Relaxed structures from a DFT study of a regular As-As bond near the interface of Al2O3 on As-terminated GaAs(001)

They can include metastable forms and reference structures, such as a clean host or a free molecule. Learned potentials proposed many of the starting structures, and made any amorphous part.

A reaction's end (Al56As56Ga48H7NO78), relaxed in r2SCAN:
246
Lattice="11.3358 0 0 0 11.3358 0 -0.0883 -0.3394 31.3893" pbc="T T T"
As 9.608 3.493 0.076
As 3.614 3.549 0.286
As 1.111 6.562 0.273
As 7.527 7.343 0.32
As 0.855 0.429 0.383
H 0.044 5.51 0.526
As 10.312 10.052 0.572
As 4.833 10.185 0.74
As 6.544 0.62 0.918
Ga 8.561 5.322 1.416
Ga 11.146 2.562 1.651
Ga 2.692 5.312 1.698
Ga 5.362 2.711 1.766
Ga 0.025 8.106 1.821
Ga 5.878 8.219 1.883
Ga 2.733 11.059 1.899
Ga 8.553 10.983 2.08
As 7.045 4.022 3.012
As 9.82 6.73 3.131
As 4.211 6.791 3.053
As 1.296 3.907 3.161
As 4.098 1.211 3.295
As 9.905 1.208 3.301
As 1.413 9.534 3.267
As 7.12 9.587 3.453
Ga 5.622 5.386 4.504
Ga 8.383 2.628 4.583
Ga 11.25 5.351 4.569
Ga 2.846 8.125 4.627
Ga 11.303 11.03 4.644
Ga 2.683 2.601 4.689
Ga 8.522 8.101 4.723
Ga 5.581 11.088 4.667
As 7.013 1.184 6.029
As 4.186 4.021 6.001
As 9.823 3.99 6.029
As 1.362 6.748 6.009
As 6.991 6.751 6.049
As 4.186 9.622 6.04
As 1.322 1.136 6.083
As 9.893 9.618 6.062
Ga 5.577 2.592 7.427
Ga -0.021 8.201 7.436
Ga 8.432 11.065 7.438
Ga 11.221 2.565 7.472
Ga 2.776 5.392 7.472
Ga 8.423 5.375 7.467
Ga 5.609 8.221 7.461
Ga 2.764 11.053 7.45
As 4.167 1.165 8.836
As 9.849 6.824 8.837
As 1.358 9.632 8.849
As 9.813 1.147 8.892
As 1.328 3.985 8.881
As 6.991 3.978 8.861
As 4.172 6.835 8.889
As 7.012 9.66 8.871
Ga 2.753 2.559 10.285
Ga 8.367 2.566 10.299
Ga 5.614 5.417 10.278
Ga 11.257 5.448 10.286
Ga 8.442 8.227 10.273
Ga 2.757 8.268 10.307
Ga 11.261 11.033 10.251
Ga 5.561 11.092 10.266
As 9.773 4.054 11.649
As 1.342 1.092 11.664
As 6.939 1.155 11.718
As 4.184 4.016 11.664
As 1.336 6.874 11.725
As 7.004 6.852 11.708
As 9.868 9.62 11.691
As 4.161 9.695 11.717
Ga 11.194 2.56 12.918
Ga 8.382 11.006 13.033
Ga 5.534 2.619 13.147
Ga 2.856 5.509 13.082
Ga 5.555 8.254 13.123
Ga 8.397 5.452 13.165
Ga 11.279 8.277 13.21
Ga 2.744 11.069 13.193
As 1.358 3.951 14.207
As 9.739 1.203 14.301
As 7.025 9.618 14.523
As 4.08 1.249 14.599
As 6.944 4.054 14.584
As 9.845 6.852 14.638
As 4.083 7.007 14.597
As 1.299 9.73 14.706
Ga -0.019 5.207 15.701
Ga 5.746 -0.063 15.81
Ga 8.376 2.506 15.844
Ga 11.114 -0.004 15.874
Ga 2.534 2.714 15.939
Ga 5.396 5.439 15.942
Ga 8.481 8.325 16.131
Ga 2.482 8.429 16.497
As 10.205 3.567 17.132
As 1.903 6.052 17.079
As 4.438 9.731 17.211
As 9.366 10.306 17.193
H 5.494 8.658 17.334
As 6.951 1.301 17.448
As 0.727 1.735 17.402
H 5.824 2.378 17.418
As 3.703 4.36 17.397
As 7.149 6.584 17.507
H 0.368 8.895 17.74
H 1.337 10.15 17.88
N 1.29 9.154 18.097
H 1.25 6.031 18.462
Al 8.823 5.097 18.601
Al 9.969 9.856 19.434
Al 4.355 10.229 19.576
O 9.825 6.004 19.707
Al 6.456 7.325 19.752
O 10.777 8.324 19.929
O 8.311 4.18 20.099
O 5.148 8.684 20.138
Al 1.215 9.027 20.052
O 2.667 10.434 20.106
O 5.422 0.266 20.163
O 2.31 7.401 20.196
O 8.339 10.058 20.192
O 2.759 1.924 20.276
O 5.522 3.199 20.435
O 0.055 10.662 20.372
Al 7.267 0.051 20.529
Al 1.511 0.52 20.542
O 5.183 6.187 20.456
O 8.287 1.504 20.618
Al 4.477 1.752 20.604
O 0.41 4.557 20.638
O 0.308 1.923 20.733
Al 3.99 7.478 20.714
Al 7.29 2.99 20.808
O 2.895 4.617 20.829
Al 1.603 5.854 20.764
O 7.794 7.638 20.834
Al 9.624 7.353 20.919
Al 1.594 3.218 20.977
Al 9.957 4.676 20.97
Al 4.64 4.644 21.155
Al 10.024 1.586 21.345
Al 7.906 9.128 21.93
O 1.13 9.022 21.957
O 9.727 3.203 22.109
O 9.759 5.983 22.185
O 9.642 8.819 22.191
Al 10.996 10.027 22.32
O 7.234 10.823 22.258
O 1.831 0.559 22.354
O 4.433 1.661 22.372
O 3.793 7.651 22.442
O 10.166 0.302 22.515
O 1.351 6.333 22.485
O 7.044 2.862 22.596
O 1.543 3.411 22.92
O 4.893 4.479 22.874
Al 2.076 7.92 22.916
O 4.206 10.192 22.945
Al 3.471 0.339 23.075
O 6.702 8.421 23.185
Al 4.963 8.733 23.268
Al 8.592 3.001 23.449
Al 5.478 2.59 23.463
Al 1.414 1.772 23.607
Al 1.346 5.042 23.699
Al 7.542 0.162 23.868
Al 9.555 5.879 23.909
O 11.262 10.236 24.145
O 8.685 1.484 24.256
O 6.033 0.912 24.405
O 8.513 4.453 24.391
Al 10.108 0.321 24.498
O 2.805 1.104 24.538
O 8.768 7.327 24.477
O 0.007 1.73 24.6
Al 4.622 5.02 24.612
O 11.127 5.33 24.645
O 2.788 5.556 24.601
O 2.087 8.449 24.601
O 8.707 10.35 24.615
Al 6.754 7.606 24.846
O 4.945 8.188 24.949
O 4.971 3.284 24.973
O 6.305 5.879 25.046
Al 9.147 8.814 25.364
Al 0.808 9.444 25.379
Al 3.495 8.957 25.788
Al 7.523 4.842 25.86
Al 5.612 0.333 26.03
O 4.267 10.548 25.964
Al 2.868 0.493 26.217
O 7.588 8.466 26.28
O 10.76 8.689 26.293
Al -0.009 1.938 26.375
Al 2.745 5.988 26.387
O 1.93 10.28 26.382
O 10.341 0.458 26.507
O 4.17 5.007 26.509
Al 10.844 5.072 26.474
O 9.015 5.583 26.621
Al 4.745 3.351 26.75
O 1.708 1.814 26.843
O 7.006 0.023 26.936
O 4.463 1.476 26.863
O 10.633 3.421 26.942
O 6.573 3.791 26.982
O 1.148 5.572 26.972
O 3.16 7.648 26.956
Al 7.723 8.369 28.007
Al 11.134 8.658 28.112
Al 10.34 0.285 28.28
O 3.791 3.127 28.439
Al 8.852 5.622 28.398
O 7.439 6.702 28.509
Al 1.701 2.315 28.588
O 9.421 8.58 28.624
Al 6.954 0.102 28.655
O 10.563 5.473 28.695
O 1.051 7.588 28.683
O 0.21 10.314 28.674
Al 4.452 1.372 28.766
O 11.193 1.748 28.76
Al 6.829 3.538 28.757
Al 2.965 7.682 28.756
O 8.503 3.983 28.881
Al 1.056 5.708 28.91
O 5.147 -0.27 28.991
O 6.251 1.895 29.007
O 8.812 -0.014 29.12
O 2.667 0.863 29.092
Al 10.542 3.513 29.114
O 2.92 5.872 29.075
O 1.073 3.864 29.162
O 7.117 9.508 29.233
O 4.848 7.768 29.288
O 5.683 4.835 29.416
O 2.942 9.401 29.382
Al 3.918 4.469 29.64
Al 1.753 10.718 29.584
Al 4.755 9.523 29.744
Al 6.113 6.55 29.753
Al 8.808 9.701 29.97
H 6.828 0.438 30.85

A reaction's end (Al56As56Ga48H7NO78), relaxed in r2SCAN:
246
Lattice="11.3358 0 0 0 11.3358 0 -0.0883 -0.3394 31.3893" pbc="T T T"
As 9.629 3.472 0.059
As 3.641 3.521 0.277
As 1.128 6.53 0.274
As 7.555 7.323 0.297
As 0.881 0.411 0.383
H 0.066 5.477 0.54
As 10.339 10.029 0.554
As 4.871 10.162 0.738
As 6.584 0.596 0.913
Ga 8.6 5.301 1.397
Ga 11.185 2.534 1.622
Ga 5.405 2.69 1.747
Ga 2.727 5.283 1.691
Ga 0.06 8.085 1.809
Ga 5.923 8.196 1.874
Ga 2.778 11.035 1.881
Ga 8.6 10.955 2.076
As 7.1 3.989 2.994
As 4.267 6.753 3.036
As 9.868 6.696 3.117
As 1.343 3.865 3.151
As 1.471 9.498 3.243
As 4.153 1.181 3.277
As 9.965 1.176 3.288
As 7.173 9.553 3.446
Ga 5.684 5.347 4.486
Ga 8.447 2.595 4.565
Ga 11.305 5.315 4.552
Ga 2.907 8.09 4.603
Ga 0.038 10.991 4.622
Ga 2.748 2.564 4.673
Ga 8.583 8.064 4.709
Ga 5.639 11.059 4.653
As 7.091 1.141 6.01
As 9.893 3.945 6.017
As 4.266 3.971 5.982
As 1.438 6.702 5.984
As 7.066 6.701 6.032
As 4.254 9.578 6.021
As 9.977 9.568 6.041
As 1.413 1.074 6.064
Ga 11.313 2.504 7.429
Ga 5.669 2.55 7.413
Ga 2.858 5.342 7.439
Ga 0.069 8.15 7.418
Ga 5.69 8.179 7.428
Ga 8.525 11.019 7.407
Ga 8.498 5.33 7.459
Ga 2.851 10.997 7.457
As 4.285 1.107 8.828
As 1.428 3.91 8.832
As 4.27 6.777 8.849
As 9.954 6.763 8.82
As 7.116 9.6 8.83
As 9.925 1.087 8.855
As 7.087 3.92 8.864
As 1.445 9.563 8.856
Ga 0.014 5.337 10.242
Ga 8.553 8.183 10.237
Ga 0.012 10.974 10.249
Ga 5.717 11.045 10.246
Ga 2.86 2.505 10.25
Ga 8.514 2.511 10.271
Ga 5.703 5.379 10.259
Ga 2.861 8.173 10.286
As 1.444 1.054 11.629
As 4.285 3.959 11.642
As 4.293 9.628 11.643
As 7.144 1.087 11.702
As 9.899 3.975 11.668
As 1.433 6.73 11.675
As 7.165 6.768 11.671
As 9.93 9.579 11.695
Ga -0.022 2.478 12.957
Ga 5.756 2.598 13.041
Ga 5.774 8.255 13.006
Ga 2.856 5.323 13.096
Ga -0.017 8.107 13.085
Ga 2.883 11.022 13.088
Ga 8.529 5.376 13.2
Ga 8.548 10.997 13.163
As 4.332 1.202 14.393
As 1.412 3.797 14.383
As 4.412 6.796 14.388
As 1.431 9.521 14.435
As 9.988 1.139 14.481
As 7.119 3.926 14.608
As 7.1 9.57 14.575
As 9.972 6.77 14.665
Ga 5.763 -0.125 15.84
Ga 3.005 8.195 15.763
Ga 0.143 11.068 15.842
Ga 2.883 2.504 15.882
Ga -0.025 5.065 15.892
Ga 8.584 2.485 16.036
Ga 5.594 5.326 15.966
Ga 8.587 8.283 16.122
As 2.104 6.034 16.916
As 3.83 10.26 17.092
As 9.564 10.262 17.138
As 1.946 0.668 17.311
As 3.829 4.298 17.345
As 7.056 1.14 17.491
As 10.175 3.629 17.474
As 7.086 6.719 17.499
H 5.946 2.228 17.569
H 0.604 9.589 17.777
H 2.052 8.819 17.891
H 0.626 8.007 18.077
N 1.119 8.868 18.294
H 1.735 6.249 18.368
Al 8.709 5.202 18.594
Al 9.905 9.877 19.452
Al 4.215 10.286 19.499
O 9.715 6.094 19.729
Al 6.347 7.395 19.717
O 10.676 8.369 20.038
O 5.011 8.73 20.003
O 5.305 0.303 20.108
O 8.178 4.3 20.135
O 8.276 10.12 20.14
Al 1.102 9.069 20.237
O 2.575 10.374 20.202
O 2.691 1.976 20.29
O 2.194 7.431 20.274
Al 7.192 0.126 20.402
O 5.449 3.246 20.441
O 5.087 6.253 20.448
O -0.006 10.682 20.389
Al 1.453 0.551 20.484
O 8.214 1.58 20.596
Al 4.407 1.798 20.596
O 0.233 1.954 20.644
O 0.33 4.616 20.657
Al 3.897 7.548 20.712
Al 7.217 3.061 20.826
O 2.82 4.653 20.837
O 7.666 7.723 20.831
Al 1.528 5.881 20.852
Al 1.506 3.251 20.971
Al 9.862 4.741 20.951
Al 9.495 7.401 20.968
Al 4.57 4.698 21.156
Al 9.957 1.641 21.309
Al 7.796 9.215 21.912
O 9.661 3.252 22.088
O 1.011 9.05 22.076
O 9.677 6.03 22.207
O 9.512 8.894 22.233
O 7.149 10.909 22.186
O 1.744 0.615 22.33
O 4.375 1.69 22.366
O 3.725 7.717 22.446
Al 10.881 10.084 22.374
O 10.101 0.378 22.514
O 6.979 2.902 22.608
O 1.286 6.363 22.554
O 1.456 3.441 22.923
O 4.83 4.536 22.873
Al 3.382 0.382 23.05
Al 2.015 7.946 22.975
O 4.121 10.235 23.001
O 6.632 8.502 23.203
Al 4.891 8.783 23.301
Al 8.537 3.048 23.439
Al 5.42 2.603 23.468
Al 1.33 1.8 23.61
Al 1.284 5.055 23.743
Al 7.482 0.218 23.81
Al 9.5 5.916 23.933
O 11.177 10.303 24.184
O 8.614 1.538 24.259
O 5.981 0.943 24.402
O 8.461 4.489 24.398
Al 10.027 0.388 24.537
O 2.731 1.131 24.528
O 8.709 7.368 24.492
O -0.061 1.783 24.63
Al 4.576 5.055 24.612
O 2.739 5.578 24.623
O 2.026 8.485 24.648
O 8.627 10.408 24.602
O 11.067 5.354 24.678
Al 6.702 7.649 24.852
O 4.912 3.317 24.968
O 6.259 5.917 25.05
O 4.882 8.21 24.968
Al 9.087 8.872 25.354
Al 0.747 9.502 25.401
Al 3.442 8.995 25.816
Al 7.474 4.878 25.864
Al 5.583 0.356 26.03
O 4.227 10.579 25.985
Al 2.833 0.532 26.21
O 7.535 8.516 26.283
O 10.702 8.731 26.303
Al -0.048 1.968 26.411
Al 2.711 6.016 26.405
O 1.884 10.329 26.399
O 10.284 0.493 26.523
O 4.138 5.038 26.521
Al 10.797 5.107 26.509
O 8.968 5.606 26.632
Al 4.705 3.378 26.744
O 1.68 1.858 26.836
O 6.972 0.055 26.949
O 4.436 1.508 26.861
O 10.591 3.451 26.99
O 6.533 3.812 26.98
O 1.114 5.596 26.984
O 3.122 7.676 26.977
Al 7.684 8.391 28.005
Al 11.093 8.67 28.12
Al 10.31 0.297 28.294
O 3.735 3.145 28.438
Al 8.813 5.648 28.411
O 7.395 6.723 28.496
Al 1.705 2.35 28.58
O 9.381 8.588 28.633
Al 6.925 0.128 28.666
O 11.183 1.755 28.747
O 10.53 5.503 28.685
O 1.017 7.61 28.702
O 0.179 10.325 28.677
Al 4.426 1.39 28.766
Al 6.794 3.56 28.753
Al 2.938 7.701 28.773
O 8.462 4.013 28.9
Al 1.027 5.729 28.92
O 5.123 -0.246 29.005
O 6.218 1.921 29.014
O 8.783 -0.008 29.135
O 2.644 0.878 29.075
Al 10.525 3.523 29.082
O 2.892 5.89 29.081
O 1.047 3.884 29.163
O 7.078 9.52 29.241
O 4.823 7.776 29.3
O 5.646 4.851 29.412
O 2.932 9.42 29.388
Al 3.888 4.485 29.639
Al 1.736 10.732 29.563
Al 4.754 9.535 29.741
Al 6.089 6.561 29.751
Al 8.774 9.703 29.983
H 6.872 0.42 30.846

A reaction's end (Al56As56Ga48H7NO78), relaxed in r2SCAN:
246
Lattice="11.3358 0 0 0 11.3358 0 -0.0883 -0.3394 31.3893" pbc="T T T"
As 9.612 3.507 0.063
As 3.605 3.555 0.294
As 1.096 6.571 0.267
As 7.527 7.353 0.326
As 0.85 0.439 0.379
H 0.03 5.519 0.525
As 10.311 10.062 0.582
As 4.827 10.198 0.745
As 6.537 0.631 0.92
Ga 8.562 5.332 1.403
Ga 11.141 2.575 1.64
Ga 2.682 5.327 1.687
Ga 5.353 2.72 1.763
Ga 0.018 8.118 1.815
Ga 5.871 8.233 1.878
Ga 2.723 11.073 1.892
Ga 8.545 10.995 2.075
As 7.034 4.042 2.996
As 4.198 6.809 3.038
As 9.809 6.746 3.122
As 1.283 3.925 3.15
As 4.082 1.227 3.288
As 9.892 1.226 3.288
As 1.401 9.55 3.259
As 7.107 9.604 3.447
Ga 5.607 5.405 4.482
Ga 8.368 2.649 4.56
Ga 11.236 5.37 4.552
Ga 2.834 8.144 4.608
Ga 11.287 11.049 4.625
Ga 2.666 2.621 4.673
Ga 8.509 8.118 4.708
Ga 5.565 11.107 4.651
As 6.993 1.211 6.004
As 4.166 4.048 5.978
As 9.801 4.014 6.007
As 1.345 6.774 5.985
As 6.97 6.774 6.028
As 4.164 9.647 6.021
As 9.873 9.644 6.043
As 1.299 1.16 6.063
Ga 5.557 2.622 7.396
Ga 11.196 2.59 7.444
Ga 2.753 5.42 7.442
Ga 8.4 5.399 7.44
Ga 11.3 8.228 7.406
Ga 5.588 8.25 7.431
Ga 2.739 11.079 7.425
Ga 8.41 11.096 7.408
As 4.142 1.198 8.8
As 1.299 4.018 8.845
As 6.965 4.007 8.834
As 9.83 6.853 8.799
As 1.326 9.667 8.824
As 6.983 9.696 8.836
As 9.783 1.181 8.864
As 4.145 6.871 8.855
Ga 2.724 2.594 10.237
Ga 5.586 5.457 10.234
Ga 11.222 5.471 10.249
Ga 8.426 8.267 10.215
Ga 5.536 11.134 10.23
Ga 11.224 11.069 10.221
Ga 8.337 2.597 10.273
Ga 2.731 8.303 10.268
As 1.303 1.146 11.616
As 4.157 4.05 11.613
As 9.735 4.092 11.623
As 6.993 6.894 11.644
As 6.904 1.192 11.692
As 1.292 6.918 11.676
As 9.813 9.666 11.654
As 4.111 9.755 11.676
Ga 11.153 2.594 12.887
Ga 2.775 5.506 12.999
Ga 5.592 8.362 13.011
Ga 8.335 11.048 13.023
Ga 5.496 2.659 13.11
Ga 8.361 5.503 13.131
Ga 11.223 8.317 13.15
Ga 2.691 11.143 13.153
As 1.307 3.988 14.184
As 9.728 1.216 14.277
As 4.234 6.926 14.423
As 6.919 4.086 14.539
As 6.978 9.66 14.525
As 4.049 1.302 14.561
As 9.797 6.906 14.597
As 1.238 9.768 14.63
Ga 11.262 5.267 15.662
Ga 5.69 -0.03 15.822
Ga 8.351 2.536 15.792
Ga 2.8 8.284 15.849
Ga 11.013 -0.015 15.923
Ga 2.485 2.754 15.914
Ga 5.422 5.421 15.994
Ga 8.451 8.371 16.118
As 1.866 6.207 16.928
As 10.171 3.613 17.086
H 3.003 11.046 17.127
As 4.088 9.983 17.167
As 9.206 10.363 17.223
H 5.776 2.501 17.295
As 6.881 1.405 17.402
As 0.674 1.786 17.383
As 3.601 4.463 17.369
As 7.138 6.612 17.502
H 0.612 8.652 17.751
H 1.282 10.121 17.904
H 1.307 6.451 18.308
N 0.801 9.393 18.413
Al 8.798 5.091 18.611
Al 10.262 9.757 19.301
Al 4.358 10.186 19.584
O 9.797 5.979 19.725
Al 6.469 7.296 19.764
O 5.472 0.199 20.139
O 8.309 4.134 20.084
O 10.84 8.226 20.097
O 5.141 8.63 20.071
O 2.321 7.358 20.218
Al 1.239 8.991 20.205
O 8.489 10.005 20.206
O 2.7 10.379 20.199
O 2.79 1.871 20.296
O 5.534 3.147 20.429
Al 7.368 -0.033 20.506
O 5.203 6.145 20.467
Al 1.544 0.47 20.632
O 8.327 1.456 20.586
Al 4.515 1.681 20.612
O 0.427 4.534 20.632
O 0.07 10.649 20.55
Al 4.006 7.433 20.722
O 0.345 1.885 20.754
Al 7.31 2.925 20.792
O 2.911 4.585 20.845
Al 1.613 5.824 20.822
O 7.794 7.606 20.86
Al 1.617 3.183 20.984
Al 9.963 4.635 20.968
Al 9.621 7.312 20.983
Al 4.662 4.594 21.159
Al 10.055 1.518 21.347
Al 7.953 9.111 21.929
O 9.742 3.153 22.092
O 1.164 8.992 22.065
O 9.769 5.92 22.208
O 7.265 10.795 22.247
O 9.648 8.759 22.297
O 1.866 0.547 22.417
O 4.471 1.612 22.38
Al 10.983 9.999 22.357
O 1.373 6.301 22.53
O 3.825 7.626 22.453
O 10.149 0.29 22.581
O 7.069 2.806 22.582
O 1.562 3.39 22.94
O 4.918 4.432 22.878
Al 2.117 7.877 22.981
O 4.217 10.158 23.005
Al 3.506 0.318 23.123
O 6.73 8.403 23.2
Al 4.995 8.705 23.293
Al 8.615 2.96 23.44
Al 5.509 2.554 23.466
Al 1.443 1.761 23.653
Al 1.363 5.007 23.738
Al 7.569 0.137 23.863
Al 9.571 5.835 23.934
O -0.057 10.229 24.185
O 8.686 1.472 24.299
O 6.051 0.87 24.409
O 8.526 4.408 24.391
Al 10.119 0.312 24.53
O 8.778 7.28 24.504
O 2.845 1.104 24.579
O 0.028 1.726 24.636
Al 4.651 4.986 24.615
O 2.82 5.534 24.613
O 8.72 10.334 24.64
O 11.144 5.296 24.681
O 2.119 8.416 24.659
Al 6.791 7.573 24.853
O 5.01 3.252 24.98
O 6.324 5.844 25.045
O 4.975 8.153 24.97
Al 9.171 8.789 25.357
Al 0.833 9.43 25.406
Al 3.536 8.928 25.812
Al 7.536 4.799 25.856
Al 5.638 0.307 26.041
O 4.289 10.523 26
Al 2.89 0.474 26.249
O 7.612 8.447 26.285
O 10.779 8.662 26.307
Al 0.013 1.922 26.409
Al 2.782 5.969 26.398
O 1.943 10.274 26.416
O 10.355 0.448 26.536
O 4.195 4.975 26.519
Al 10.862 5.062 26.517
O 9.017 5.546 26.618
Al 4.77 3.321 26.755
O 4.491 1.456 26.882
O 1.732 1.804 26.87
O 7.029 0.01 26.956
O 10.653 3.404 26.993
O 6.591 3.763 26.996
O 1.186 5.547 26.98
O 3.2 7.623 26.982
Al 7.741 8.362 28.009
Al 11.148 8.64 28.121
Al 10.357 0.269 28.304
Al 8.86 5.613 28.391
O 3.799 3.107 28.456
O 7.454 6.695 28.516
Al 1.736 2.312 28.61
O 10.582 5.479 28.648
O 9.437 8.566 28.64
Al 6.973 0.089 28.67
O 1.073 7.575 28.687
O 0.221 10.293 28.694
Al 4.474 1.356 28.781
O 11.22 1.726 28.783
Al 6.847 3.525 28.769
Al 2.982 7.669 28.773
O 8.518 3.979 28.889
Al 1.078 5.697 28.909
O 5.167 -0.283 29.007
O 6.267 1.885 29.028
O 8.827 -0.024 29.143
O 2.691 0.849 29.113
Al 10.561 3.493 29.081
O 2.938 5.86 29.097
O 1.083 3.857 29.174
O 7.133 9.496 29.241
O 4.861 7.759 29.307
O 5.7 4.823 29.428
O 2.955 9.389 29.398
Al 3.937 4.458 29.647
Al 1.767 10.707 29.589
Al 6.128 6.542 29.756
Al 4.768 9.514 29.755
Al 8.819 9.685 29.979
H 6.82 0.463 30.856

A reaction's end (Al56As56Ga48H7NO78), relaxed in r2SCAN:
246
Lattice="11.3358 0 0 0 11.3358 0 -0.0883 -0.3394 31.3893" pbc="T T T"
As 9.629 3.472 0.059
As 3.642 3.522 0.277
As 1.128 6.53 0.274
As 7.555 7.323 0.297
As 0.881 0.411 0.383
H 0.066 5.477 0.54
As 10.339 10.029 0.554
As 4.871 10.162 0.738
As 6.584 0.596 0.913
Ga 8.6 5.301 1.397
Ga 11.185 2.534 1.622
Ga 5.405 2.69 1.747
Ga 2.727 5.283 1.691
Ga 0.06 8.085 1.809
Ga 5.923 8.196 1.874
Ga 2.778 11.035 1.881
Ga 8.6 10.955 2.076
As 7.1 3.989 2.994
As 4.267 6.753 3.036
As 9.868 6.696 3.117
As 1.343 3.865 3.151
As 1.471 9.498 3.243
As 4.153 1.18 3.277
As 9.965 1.176 3.288
As 7.173 9.553 3.446
Ga 5.684 5.347 4.486
Ga 8.447 2.595 4.564
Ga 11.305 5.315 4.552
Ga 2.907 8.09 4.603
Ga 0.038 10.991 4.622
Ga 2.748 2.564 4.673
Ga 8.584 8.064 4.709
Ga 5.639 11.059 4.653
As 7.091 1.141 6.01
As 9.893 3.945 6.017
As 4.267 3.97 5.982
As 1.439 6.701 5.984
As 7.066 6.701 6.032
As 4.255 9.578 6.021
As 9.977 9.568 6.041
As 1.413 1.073 6.064
Ga 11.313 2.504 7.429
Ga 5.669 2.55 7.413
Ga 2.858 5.342 7.439
Ga 0.069 8.15 7.418
Ga 5.69 8.179 7.428
Ga 8.525 11.019 7.407
Ga 8.499 5.329 7.459
Ga 2.851 10.996 7.457
As 4.285 1.106 8.827
As 1.428 3.91 8.832
As 4.27 6.777 8.849
As 9.954 6.763 8.82
As 7.116 9.6 8.83
As 9.925 1.087 8.855
As 7.087 3.92 8.864
As 1.445 9.563 8.856
Ga 0.014 5.337 10.241
Ga 8.553 8.183 10.237
Ga 0.012 10.974 10.249
Ga 5.718 11.045 10.246
Ga 2.861 2.504 10.25
Ga 8.514 2.511 10.271
Ga 5.703 5.378 10.259
Ga 2.861 8.173 10.286
As 1.444 1.054 11.629
As 4.286 3.959 11.642
As 4.293 9.628 11.643
As 7.145 1.087 11.702
As 9.899 3.974 11.668
As 1.433 6.73 11.675
As 7.165 6.767 11.671
As 9.93 9.579 11.695
Ga -0.022 2.478 12.957
Ga 5.756 2.598 13.041
Ga 5.774 8.255 13.006
Ga 2.857 5.323 13.096
Ga -0.017 8.107 13.085
Ga 2.883 11.022 13.088
Ga 8.529 5.376 13.2
Ga 8.548 10.997 13.162
As 4.332 1.202 14.393
As 1.413 3.797 14.382
As 4.412 6.796 14.387
As 1.431 9.521 14.435
As 9.988 1.139 14.481
As 7.119 3.926 14.608
As 7.1 9.57 14.574
As 9.973 6.77 14.664
Ga 5.763 -0.125 15.84
Ga 3.004 8.195 15.762
Ga 0.143 11.068 15.842
Ga 2.883 2.504 15.882
Ga -0.024 5.065 15.892
Ga 8.584 2.485 16.036
Ga 5.594 5.326 15.966
Ga 8.587 8.283 16.122
As 2.104 6.034 16.915
As 3.829 10.26 17.092
As 9.564 10.262 17.138
As 1.946 0.668 17.311
As 3.829 4.298 17.345
As 7.056 1.14 17.491
As 10.174 3.629 17.473
As 7.086 6.72 17.499
H 5.947 2.228 17.57
H 0.602 9.587 17.777
H 2.051 8.819 17.891
H 0.626 8.006 18.079
N 1.118 8.867 18.295
H 1.735 6.252 18.366
Al 8.709 5.203 18.594
Al 9.905 9.877 19.452
Al 4.215 10.286 19.499
O 9.715 6.094 19.73
Al 6.347 7.396 19.717
O 10.676 8.369 20.038
O 5.011 8.73 20.004
O 5.305 0.304 20.108
O 8.178 4.3 20.135
O 8.276 10.12 20.14
Al 1.102 9.069 20.237
O 2.575 10.374 20.202
O 2.691 1.976 20.29
O 2.194 7.431 20.274
Al 7.192 0.127 20.402
O 5.449 3.247 20.441
O 5.087 6.253 20.448
O -0.006 10.682 20.39
Al 1.453 0.551 20.484
O 8.213 1.58 20.596
Al 4.407 1.798 20.596
O 0.233 1.954 20.644
O 0.33 4.616 20.657
Al 3.897 7.548 20.712
Al 7.217 3.062 20.826
O 2.82 4.653 20.837
O 7.666 7.724 20.831
Al 1.528 5.881 20.853
Al 1.506 3.251 20.971
Al 9.862 4.741 20.951
Al 9.495 7.402 20.968
Al 4.569 4.698 21.156
Al 9.957 1.642 21.31
Al 7.796 9.215 21.912
O 9.661 3.252 22.088
O 1.011 9.05 22.076
O 9.678 6.03 22.207
O 9.511 8.895 22.233
O 7.149 10.909 22.186
O 1.744 0.616 22.33
O 4.375 1.69 22.366
O 3.725 7.718 22.447
Al 10.881 10.084 22.374
O 10.101 0.378 22.514
O 6.979 2.902 22.608
O 1.286 6.363 22.555
O 1.456 3.441 22.923
O 4.83 4.536 22.873
Al 3.381 0.382 23.05
Al 2.015 7.946 22.975
O 4.121 10.235 23.001
O 6.631 8.502 23.203
Al 4.891 8.783 23.301
Al 8.537 3.048 23.439
Al 5.42 2.604 23.468
Al 1.33 1.8 23.61
Al 1.284 5.055 23.744
Al 7.481 0.218 23.81
Al 9.5 5.916 23.933
O 11.177 10.304 24.184
O 8.614 1.538 24.259
O 5.981 0.944 24.402
O 8.461 4.489 24.398
Al 10.027 0.388 24.537
O 2.731 1.131 24.528
O 8.709 7.368 24.492
O -0.061 1.784 24.63
Al 4.576 5.056 24.612
O 2.739 5.579 24.623
O 2.026 8.485 24.649
O 8.627 10.408 24.602
O 11.067 5.354 24.679
Al 6.702 7.649 24.852
O 4.912 3.317 24.968
O 6.259 5.917 25.05
O 4.882 8.21 24.968
Al 9.087 8.873 25.354
Al 0.747 9.503 25.401
Al 3.442 8.995 25.816
Al 7.474 4.878 25.864
Al 5.583 0.356 26.03
O 4.227 10.579 25.985
Al 2.832 0.533 26.211
O 7.535 8.516 26.283
O 10.702 8.731 26.303
Al -0.048 1.968 26.411
Al 2.711 6.016 26.405
O 1.884 10.329 26.399
O 10.284 0.493 26.523
O 4.138 5.039 26.521
Al 10.797 5.107 26.509
O 8.968 5.607 26.632
Al 4.705 3.378 26.744
O 1.68 1.859 26.836
O 6.972 0.056 26.949
O 4.436 1.508 26.861
O 10.591 3.452 26.99
O 6.533 3.812 26.98
O 1.114 5.596 26.985
O 3.122 7.677 26.977
Al 7.684 8.392 28.005
Al 11.092 8.67 28.12
Al 10.309 0.297 28.294
O 3.735 3.145 28.438
Al 8.813 5.648 28.411
O 7.395 6.724 28.496
Al 1.704 2.35 28.581
O 9.381 8.588 28.633
Al 6.925 0.128 28.666
O 11.183 1.756 28.747
O 10.53 5.504 28.685
O 1.017 7.61 28.702
O 0.179 10.325 28.677
Al 4.425 1.391 28.766
Al 6.794 3.561 28.753
Al 2.938 7.701 28.773
O 8.461 4.013 28.9
Al 1.027 5.729 28.92
O 5.123 -0.246 29.005
O 6.218 1.922 29.014
O 8.783 -0.008 29.135
O 2.644 0.878 29.075
Al 10.525 3.523 29.082
O 2.892 5.89 29.081
O 1.047 3.884 29.163
O 7.077 9.52 29.241
O 4.823 7.776 29.3
O 5.646 4.852 29.413
O 2.932 9.42 29.388
Al 3.888 4.485 29.639
Al 1.736 10.733 29.563
Al 4.754 9.535 29.741
Al 6.089 6.561 29.75
Al 8.773 9.703 29.983
H 6.872 0.42 30.846
